Computed values

compound & symmetry & system & functional & remark & result & experiment \\
\hline
ternary skutterudite Rh2Ge3Se3 & R-3 & - & r²SCAN & - & phonon thermal conductivity κ$_{ph}$ in the direction where it is highest, from the Boltzmann equation with r2SCAN at 300 K 9.62 W/m·K & - \\
SrAs$_{2}$P & P-1 & temperature: 300 & r²SCAN & without scattering by electrons; metallic, and in good metals electrons carry most of the heat; the lattice part leaves out scattering by electrons, so may be too high & phonon thermal conductivity κ$_{ph}$ in the direction where it is highest, from the Boltzmann equation with r2SCAN at 300 K 3.78 W/m·K; mean κ$_{lat}$ at 300 K with no phonon–isotope scattering (r2SCAN phonon BTE) 2.78 W/m·K; r2SCAN phonon thermal conductivity in the a direction at 300 K from Boltzmann transport theory 3.73 W/m·K; κ$_{L}$ along b at 300 K (r2SCAN, phonon BTE) 2.72 W/m·K; c-axis lattice thermal conductivity at 300 K from the Boltzmann transport equation with r2SCAN 2.13 W/m·K & - \\
CdGa$_{4}$As$_{4}$Se & R3m & - & r²SCAN & - & phonon thermal conductivity κ$_{ph}$ in the direction where it is highest, from the Boltzmann equation with r2SCAN at 300 K 14.52 W/m·K & - \\
monoclinic SrNb$_{2}$O$_{6}$ & - & - & r²SCAN & - & phonon thermal conductivity κ$_{ph}$ in the direction where it is highest, from the Boltzmann equation with r2SCAN at 300 K 4.99 W/m·K & - \\
Li$_{2}$Mg$_{3}$Ti$_{6}$O$_{16}$ & P2$_{1}$ & - & r²SCAN & - & phonon thermal conductivity κ$_{ph}$ in the direction where it is highest, from the Boltzmann equation with r2SCAN at 300 K 4.93 W/m·K & - \\
Ga2TeSe2 & I41md & - & r²SCAN+rVV10 & - & phonon thermal conductivity κ$_{ph}$ in the direction where it is highest, from the Boltzmann equation with r2SCAN at 300 K 3.14 W/m·K & - \\
CuGa$_{2}$AsSe$_{2}$ & I-4m2 & - & r²SCAN+rVV10 & - & phonon thermal conductivity κ$_{ph}$ in the direction where it is highest, from the Boltzmann equation with r2SCAN at 300 K 11.77 W/m·K & - \\
Pb2TeO5 & C2/c & - & r²SCAN & - & phonon thermal conductivity κ$_{ph}$ in the direction where it is highest, from the Boltzmann equation with r2SCAN at 300 K 1.89 W/m·K & - \\
α-ScO(OH) & Pnma & - & r²SCAN & - & phonon thermal conductivity κ$_{ph}$ in the direction where it is highest, from the Boltzmann equation with r2SCAN at 300 K 26.34 W/m·K & - \\
AgZnInSe$_{3}$ & Cm & - & r²SCAN & - & phonon thermal conductivity κ$_{ph}$ in the direction where it is highest, from the Boltzmann equation with r2SCAN at 300 K 2.06 W/m·K & - \\
MgB$_{2}$O$_{4}$ & C2/c & - & r²SCAN & - & phonon thermal conductivity κ$_{ph}$ in the direction where it is highest, from the Boltzmann equation with r2SCAN at 300 K 30.45 W/m·K & - \\
HfPtSn & F-43m & temperature: 300, grain: 20 & r²SCAN+rVV10 & - & phonon thermal conductivity κ$_{ph}$ in the direction where it is highest, from the Boltzmann equation with r2SCAN at 300 K 18.42 W/m·K; mean κ$_{lat}$ at 300 K with no phonon–isotope scattering (r2SCAN phonon BTE) 19.06 W/m·K; r2SCAN BTE 4ph share of heat-carrying phonon scattering at T = 300 K 6.0 %; κ-weighted median phonon MFP (r2SCAN, BTE, 300 K) 52.9 nm; r2SCAN phonon thermal conductivity in the a direction at 300 K from Boltzmann transport theory 18.42 W/m·K; κ$_{L}$ along b at 300 K (r2SCAN, phonon BTE) 18.42 W/m·K & thermal conductivity 14.9 W/(m K) (half-Heusler, 298 K) \\